Within r2SCAN+rVV10, Y4BiTe4 (P-3m1) is found to have a transport spin polarization (negative if minority spins dominate) of 0.00 %, an rms group velocity of electrons at the Fermi energy of 5.68 10⁵ m/s, a lowest plasma frequency ω<sub>p</sub> along any direction of 0.38 eV, a bulk resistivity times mean free path, ρ<sub>0λ</sub> of 56.9 10⁻¹⁶ Ω m², a product of bulk resistivity and mean free path along the most favourable axis of 38.3 10⁻¹⁶ Ω m² and a maximum plasma frequency over all directions of 2.71 eV.
Within r2SCAN+D4, mitrofanovite Pt<sub>3</sub>Te<sub>4</sub> is found to have a transport spin polarization (negative if minority spins dominate) of 0.00 %, an rms group velocity of electrons at the Fermi energy of 7.64 10⁵ m/s, a plasma frequency ω<sub>p</sub> along a of 4.96 eV, a b-axis plasma energy ħω_p of 4.96 eV, an unscreened plasma frequency along c of 2.99 eV and a lowest plasma frequency ω<sub>p</sub> along any direction of 2.99 eV.
Sn4Sb (R-3m) was studied in r²SCAN, where its transport spin polarization (negative if minority spins dominate) equals 0.00 %, its lowest plasma frequency ω<sub>p</sub> along any direction equals 6.22 eV, its maximum plasma frequency over all directions equals 7.24 eV, its bulk resistivity times mean free path, ρ<sub>0λ</sub> equals 12.2 10⁻¹⁶ Ω m², its product of bulk resistivity and mean free path along the most favourable axis equals 11.2 10⁻¹⁶ Ω m² and its resistivity × electron MFP, worst axis equals 15.0 10⁻¹⁶ Ω m².
HgCdZn (P3m1) was studied in r2SCAN+rVV10, where its transport spin polarization (negative if minority spins dominate) equals 0.00 %, its rms group velocity of electrons at the Fermi energy equals 14.01 10⁵ m/s, its lowest plasma frequency ω<sub>p</sub> along any direction equals 8.81 eV, its bulk resistivity times mean free path, ρ<sub>0λ</sub> equals 9.0 10⁻¹⁶ Ω m², its product of bulk resistivity and mean free path along the most favourable axis equals 8.6 10⁻¹⁶ Ω m² and its resistivity × electron MFP, worst axis equals 9.3 10⁻¹⁶ Ω m².
Within r2SCAN+rVV10, Sr<sub>7</sub>Ge<sub>5</sub>N<sub>4</sub> (P2<sub>1</sub>/m) is found to have a transport spin polarization (negative if minority spins dominate) of 0.00 %, an rms group velocity of electrons at the Fermi energy of 4.55 10⁵ m/s, a lowest plasma frequency ω<sub>p</sub> along any direction of 0.29 eV, a bulk resistivity times mean free path, ρ<sub>0λ</sub> of 56.5 10⁻¹⁶ Ω m², a product of bulk resistivity and mean free path along the most favourable axis of 19.5 10⁻¹⁶ Ω m² and a largest principal value of ω<sub>p</sub> of 3.58 eV.
Within r²SCAN, HgTaS<sub>2</sub> (P6<sub>3</sub>/mmc) is found to have a transport spin polarization (negative if minority spins dominate) of 0.00 %, a lowest plasma frequency ω<sub>p</sub> along any direction of 0.85 eV, a maximum plasma frequency over all directions of 3.78 eV, a bulk resistivity times mean free path, ρ<sub>0λ</sub> of 19.8 10⁻¹⁶ Ω m², a product of bulk resistivity and mean free path along the most favourable axis of 13.5 10⁻¹⁶ Ω m² and a resistivity × electron MFP, worst axis of 261.6 10⁻¹⁶ Ω m².
CsNiCuP<sub>2</sub> (P4/nmm) was studied in r²SCAN, where its transport spin polarization (negative if minority spins dominate) equals 0.00 %, its lowest plasma frequency ω<sub>p</sub> along any direction equals 0.38 eV, its maximum plasma frequency over all directions equals 5.32 eV, its bulk resistivity times mean free path, ρ<sub>0λ</sub> equals 14.7 10⁻¹⁶ Ω m², its product of bulk resistivity and mean free path along the most favourable axis equals 9.8 10⁻¹⁶ Ω m² and its rms group velocity of electrons at the Fermi energy equals 5.35 10⁵ m/s.
Within r²SCAN, Hf<sub>5</sub>CN<sub>4</sub> (I4/m) is found to have a transport spin polarization (negative if minority spins dominate) of 0.00 %, a lowest plasma frequency ω<sub>p</sub> along any direction of 7.12 eV, a maximum plasma frequency over all directions of 7.96 eV, a bulk resistivity times mean free path, ρ<sub>0λ</sub> of 8.9 10⁻¹⁶ Ω m², a product of bulk resistivity and mean free path along the most favourable axis of 8.0 10⁻¹⁶ Ω m² and a resistivity × electron MFP, worst axis of 9.3 10⁻¹⁶ Ω m².